At the HISS level, Ni substituting for Fe in Nb2FeB2 in P4/mbm (1 in 6) shows a DOS near EF (about ±0.4 eV) of 0.226 states/eV per atom, a spin polarisation of the electronic states near the Fermi level of 2.68 %, a total spin magnetic moment of the cell of 11.26 Bohr magnetons and a highest spin magnetic moment among all atomic sites of 2.912 Bohr magnetons.

According to DFT-PBEsol, a (010)-oriented monoclinic TbHO2 surface (d_slab = 3.6 Å) has an extent of the slab's atomic coordinates along the surface normal of 4.112 angstrom and a shortest interatomic distance d_min of 0.971 angstrom.

According to DFT-r2SCAN, a neutral Va_Zr center (site 2 of 2) in TaZr2HfN4 in P3m1, trigonal (32-atom supercell, elemental reference states) has a formation enthalpy of 3.5 eV.

At the DFT-PBEsol level, Mn8CrVTi6 in I4/mmm, tetragonal shows an average volume per atom of 12 Å³ per atom.

According to DFT (LDA), a (11-20) film of LaRhGe (about 8 Å thick (on the ordered crystal's own axes), with Pb for the outermost Ge) has a WF of 4.2 eV.

At the DFT-r2SCAN level, Hf4Rh3Zn in I4/mmm shows an a-axis lattice constant of 4.639 angstrom and a lattice parameter c of 13.07 angstrom.

At the DFT-HSE06 level, Cs2Li4AsSb in Pmm2 shows a calculated largest gap near EF of 1.233 eV and a calculated HOMO-LUMO energy gap ΔEHL of 1.233 eV.

At the DFT-HSE06 level, a Pd_Cu center in Ga3Cu2Ca in P6/mmm, hexagonal (1-in-12 replacement) shows an energy of substitution of -1.3 eV.